Calculated properties

r2SCAN meta-GGA predicts that spinel zinc iron oxide (no spin) (remark: doubtful) has a density of states within about 0.4 eV of the Fermi level of 1.136 states/eV per atom.
DFT-LDA gives a sheet of SbI3 (-0.8% biaxial strain in its plane) (remark: without LO-TO splitting) a highest zone-center phonon of 194 cm⁻¹.
DFT (PBEsol) gives Ge₂Si (Imma, orthorhombic) (+2.25% shear strain between [001] and [100]) an energy relative to the unstrained cell of 2.273 meV/atom and a shear stress of 1.486 GPa.
DFT (PBE) gives PbCdS₂ (P3m1, trigonal) (at 4 GPa) an electron effective mass of 0.39 electron masses.
DFT (PBEsol) gives InGa₃Al₂P₆ (Pm, monoclinic) (remark: doubtful) an electron effective mass of 0.30 electron masses.
DFT (PBEsol) predicts that WGeSi (I4mm, tetragonal) (-3% biaxial strain in the (001) plane) has a volume of 13.5 Å³ per atom.
HSE06 hybrid DFT gives GeSb2S2Te2 (Cm) a theoretical band gap of 0.16 eV.
r2SCAN meta-GGA predicts that Ta₂MoZn (Fm3̄m, cubic) has a theoretical band gap of 0.00 eV.
PET-MAD-S 1.6+D3(BJ) (machine-learned potential) gives AuAlF₄ (Cmmm, orthorhombic) a volume of 13.6 Å³ per atom.
r2SCAN meta-GGA gives nickel (Ni) (Im3̄m, cubic) a density of states within about 0.2 eV of the Fermi level of 1.640 states/eV per atom and a mean Fermi velocity of 3.275 10⁵ m/s.
r2SCAN+rVV10 predicts that TaReS₄ (P6̄m2, hexagonal) (at 1 GPa) has a density of states within about 0.2 eV of the Fermi level of 0.651 states/eV per atom.
DFT (PBEsol) gives Cs2SnPbI6 (P4/mmm) a bulk modulus of 18 GPa.
DFT (PBE) predicts that La₂Y₂Lu₂O₉ (P3m1, trigonal) (+2.4% uniaxial strain along [0001], other dimensions held) (remark: doubtful) has a hole mass (harmonic mean over directions) of 3.294 m_e.
mBJ predicts that ScYAl₂O₆ (R3, rhombohedral) (remark: doubtful) has a hole mass (harmonic mean over directions) of 1.248 m_e.
PET-MAD-S 1.6+D3(BJ) (machine-learned potential) predicts that Sb2Te3 (R-3m) (+0.5% biaxial strain in the (0001) plane) has a lowest optical phonon at the zone centre (negative if imaginary) of 50.49 cm⁻¹.
DFT (PBEsol) predicts that BaSrZrSnO₆ (F4̄3m, cubic) (+1.5% uniaxial strain along [001]) has a density of 6.245 g/cm³, a mean distance to the nearest neighbour of 2.227 Å, a shortest distance from Zr to its first shell of neighbours of 2.063 Å, a longest distance from Zr to its first shell of neighbours of 2.096 Å and a mean transverse strain of -0.321 %.